HSE06 at r²SCAN's lattice predicts that a substitutional B atom adjacent to a substitutional Sb atom in c-elemental silicon (charge 0, C3v symmetry) has a mean distance from B to 3 Si neighbours (for the defect's B, 64-site cell, one k-point) of 2.076 Å.
PBEsol at r²SCAN's lattice gives substitutional B on the C site adjacent to a Si-on-C antisite in 4H-carborundum (4H polytype, charge +1, C1 symmetry) a mean distance from B to 3 Si neighbours (for the defect's B) of 1.942 Å.